Computed values

formula	symmetry	case	method	remark	result
YMoN3	Ama2	neutral Mo vacancy, 30-atom cell	GW (G0W0@r2SCAN)	-	computed E$_{LUMO}$ − E$_{HOMO}$ 1.148 eV
Ba1 Cu2 P2	P4/nmm	neutral vacancy on the Ba sublattice, 30-atom simulation cell, with respect to the elemental phases	r2SCAN+SOC	doubtful: it includes the strain energy of another functional's geometry	defect formation enthalpy ΔH$_f$ 4.12 eV
Hf1 S1 Se3 Zr1	P$\bar{3}$m1	neutral antisite Zr on the Hf sublattice, 48-atom simulation cell, with respect to the elemental phases	PET-MAD-S 1.6+D3(BJ) (machine-learned potential)	-	defect formation enthalpy ΔH$_f$ -0.06 eV
Co1 Ni3	R$\bar{3}$m	-	r2SCAN	-	bulk modulus 220 GPa
S5 Sn4 Te3	Pm	neutral vacancy on the Sn sublattice (site 2 of 4), 24-atom simulation cell, with respect to the elemental phases	r2SCAN	doubtful: it includes the strain energy of another functional's geometry	defect formation enthalpy ΔH$_f$ 2.06 eV
Co4 Ni1 Si9 W1	R3m	neutral vacancy on the Co sublattice (site 1 of 4), 45-atom simulation cell, with respect to the elemental phases	r2SCAN	-	defect formation enthalpy ΔH$_f$ 2.58 eV
Ca3 Pd2	P4/mbm	(101) surface plane, thickness t = 14.5 Å	vdW-DF-C09	-	electron work function 2.23 eV
Al1 Pd3	I4/mcm	-	HSE06	-	computed bandgap 0.00 eV
alpha-SnS	Pnma	substitutional Co on the Sn site, 1/16 substitution	AM05	doubtful: it includes the strain energy of another functional's geometry	substitutional energy 2.26 eV
Mo2 Ti3	-	(0001) slab, ~9 Å thick ({111} of the parent cubic lattice)	HSE06	-	electron work function 3.63 eV
Al1 Cr4	-	(110) slab, roughly 9 Å in thickness, a {310} face of the cubic parent, outermost chromium substituted with vanadium	SOGGA	-	computed bandgap 0.00 eV
Sc2Au3Ag	P4mm	-	HSEsol	-	electronic DOS in a window of about ±0.2 eV centered on the Fermi energy 0.283 states/eV per atom
La2InGe	Amm2	-	r2SCAN+D3(BJ)-ATM	-	computed bandgap 0.00 eV
H6 Li1 Na2 Rh1	Fm$\bar{3}$m	substitutional Pb on the Li site, 1/4 substitution	DD-r2SCANH	-	computed max. energy gap near E$_F$ 1.003 eV; computed E$_{LUMO}$ − E$_{HOMO}$ 0.000 eV; net μ$_{spin}$ per cell 1 Bohr magnetons; maximum local spin moment 0.238 Bohr magnetons
N1 Zr3	P$\bar{3}$1c	-	vdW-DF3-opt1	-	electronic DOS in a window of about ±0.4 eV centered on the Fermi energy 0.846 states/eV per atom
Co1 I1 N2 O2	Pnma	neutral vacancy on the O sublattice (site 1 of 2), cell size N$_{atoms}$ = 48	SCAN0	-	computed max. energy gap near E$_F$ 2.929 eV; computed E$_{LUMO}$ − E$_{HOMO}$ 2.929 eV
C1 N5 Ta2 W4	P3m1	substitutional Ti on the W site (site 1 of 4), 6.25% Ti-doped	PBEsol	-	electronic DOS in a window of about ±0.4 eV centered on the Fermi energy 0.319 states/eV per atom
F6 In1 V1 Zn1	P312	(11$\bar{2}$0) surface plane, thickness t = 8.0 Å	PBEsol	-	average nearest-neighbor distance ⟨d$_{NN}$⟩ 1.947 Å; geometric slab thickness excluding atomic radii 7.660 Å; separation of the closest pair of atoms 1.807 Å
Ge1 Hf1	Fm$\bar{3}$m	-	PBEsol	-	bulk modulus 126 GPa
Pt3 Se10 Ti2	C2/m	two-dimensional (2D) nanosheet, 2 layers thick	HSE12	-	electron affinity χ 4.66 eV
Mo2 Ru5	R$\bar{3}$m	(10$\bar{1}$1) surface plane, thickness t = 9.3 Å	r2SCAN	-	average nearest-neighbor distance ⟨d$_{NN}$⟩ 2.548 Å; geometric slab thickness excluding atomic radii 8.707 Å; separation of the closest pair of atoms 2.434 Å
Ag2 Al1 Cu1 Se4	I$\bar{4}$	substitutional Mg on the Cu site, 1/4 substitution	PBEsol	-	electronic DOS in a window of about ±0.4 eV centered on the Fermi energy 0.565 states/eV per atom
Br3 K1 Tl2	C2/m	substitutional Cl on the Br site (site 2 of 2), 1/15 substitution	HLE16	-	computed max. energy gap near E$_F$ 4.684 eV; computed E$_{LUMO}$ − E$_{HOMO}$ 4.684 eV
Ag1 Cs1 K1 Sb1	Ama2	(110) surface plane, thickness t = 5.1 Å	HSE06	-	computed minimum direct band gap 0.628 eV
Cs2CaCdI6	P-3m1	(10-10) surface, 14.3 Å film	HSE06	-	computed bandgap 3.56 eV
rock-salt ZnO	Fm-3m	V substituting for Zn, 12.5% V	mBJ	-	net μ$_{spin}$ per cell 3 Bohr magnetons; maximum local spin moment 2.700 Bohr magnetons
Hf2 S4 Se2 Zr1	Cm	-	HISS+SOC	-	computed minimum direct band gap 1.975 eV; directional harmonic mean hole mass ⟨1/m$_h$*⟩⁻¹ 0.348 mₑ
Ag2 B1 In1 S4	I$\bar{4}$	(100) surface plane, thickness t = 5.5 Å	HSE06	-	surface energy per unit area 0.40 J m-2
Hf1 P2 Sc1	I4$_1$/amd	(110) surface plane, thickness t = 7.4 Å	HISS	-	electronic DOS in a window of about ±0.2 eV centered on the Fermi energy 0.376 states/eV per atom
B4 Mn1 Y1	Pbam	substitutional Ni on the Mn site, 1/8 substitution	PBEsol	-	a-axis length 5.880 Å; unit-cell edge length b 11.38 Å; cell parameter along the c axis 3.355 Å; average distance from the impurity site to the 11 nearest atoms 2.292 Å; lattice volume change on a per-atom basis 0.136 %
Ca1 Fe6 Mg1 O10	Amm2	-	r2SCAN	-	formation energy from the elements -1.91 eV per atom
Mo5Ag	C2/m	(100) surface, 7.7 Å film	LDA	-	electronic DOS in a window of about ±0.2 eV centered on the Fermi energy 0.798 states/eV per atom